We ran DFT-r2SCAN on neutral interstitial H (Hᵢ) in rhombohedral RbSTl (space group R3m, #160) (36-site supercell, all Δμ = 0 relative to the elemental phases) and found that its E_form is 1.41 eV.

When a neutral vacancy on the La sublattice (VLa) (site 3 of 3) in tetragonal Bi₂La₇N₂Sb (space group I4/mmm, #139) (24-site supercell, all Δμ = 0 relative to the elemental phases) is calculated with DFT (LDA) (remark: doubtful: it includes the strain energy of another functional's geometry), the E_form is 1.90 eV.

When a neutral vacancy on the Ge sublattice (VGe) in trigonal Al₆Ge₂Pd (space group P31m, #157) (27-site supercell, all Δμ = 0 relative to the elemental phases) is calculated with DFT-PBEsol, the E_form is 0.72 eV.

When a neutral Sc-on-Y antisite in YScInAl (space group P4mm) (32-atom cell, from the pure elements) is calculated with DFT-r2SCAN, the E_form is 0.20 eV.

When a neutral vacancy on the S sublattice (VS) (next to 3 Ti) in monoclinic HfS₄Ti (space group P2₁/m, #11) (36-site supercell, all Δμ = 0 relative to the elemental phases) is calculated with r2SCAN+rVV10 (remark: doubtful: it includes the strain energy of another functional's geometry), the E_form is 2.26 eV.

When neutral interstitial O (Oᵢ) in tetragonal AgHfZr (space group P4/nmm, #129) (24-site supercell, all Δμ = 0 relative to the elemental phases) is calculated with DFT-r2SCAN (remark: doubtful), the E_form is -5.89 eV.

When a neutral vacancy on the Ca sublattice (VCa) in cubic CaSe₈Y₆ (space group Fm3̄m, #225) (60-site supercell, all Δμ = 0 relative to the elemental phases) is calculated with MS0 (remark: doubtful: it includes the strain energy of another functional's geometry), the E_form is 1.82 eV.

We ran DFT-HSE06 on a neutral vacancy on the Mo sublattice (VMo) in cubic Cr₄HfMo (space group F4̄3m, #216) (24-site supercell, all Δμ = 0 relative to the elemental phases) (remark: doubtful: it includes the strain energy of another functional's geometry) and found that its E_form is 4.48 eV.

When a neutral Sb vacancy (site 5 of 5) in In6AsSb5 (space group C2) (36-atom cell, from the pure elements) is calculated with DFT (LDA) (remark: doubtful: it includes the strain energy of another functional's geometry), the E_form is 2.86 eV.

When a neutral Pd-on-Ni antisite (PdNi) in tetragonal IrNi₂PdSi₂ (space group P4mm, #99) (24-site supercell, all Δμ = 0 relative to the elemental phases) is calculated with DFT-HSE06 (remark: doubtful: it includes the strain energy of another functional's geometry), the E_form is 0.26 eV.

We ran PET-OMAD-S (machine-learned potential) on a neutral C vacancy (site 1 of 2) in Lu4B3C4 (space group P2/m) (44-atom cell, from the pure elements) and found that its E_form is 0.84 eV.

We ran DFT-r2SCAN on a neutral vacancy on the Al sublattice (VAl) (site 4 of 5) in rhombohedral Al₅GaInP₇ (space group R3m, #160) (42-site supercell, all Δμ = 0 relative to the elemental phases) (remark: doubtful: it includes the strain energy of another functional's geometry) and found that its E_form is 5.54 eV.

We ran PET-OMAD-S (machine-learned potential) on a neutral Au-on-Pd antisite (AuPd) (site 1 of 5) in tetragonal Au₃BiPd₁₂ (space group P4/mmm, #123) (32-site supercell, all Δμ = 0 relative to the elemental phases) and found that its E_form is -0.16 eV.

We ran r2SCAN+D3(BJ)-ATM on a neutral Ba-on-Sr antisite (site 2 of 2) in BaSr3S4 (space group Cmmm) (48-atom cell, from the pure elements) and found that its E_form is 0.12 eV.

We ran PET-MAD-S 1.6 (machine-learned potential) on a neutral Te vacancy in Pd5Ag2Te (space group I4mm) (32-atom cell, from the pure elements) and found that its E_form is 3.25 eV.

When a neutral vacancy on the In sublattice (VIn) in orthorhombic InNOZn (space group Pmc2₁, #26) (32-site supercell, all Δμ = 0 relative to the elemental phases) is calculated with DFT-r2SCAN, the E_form is 5.67 eV.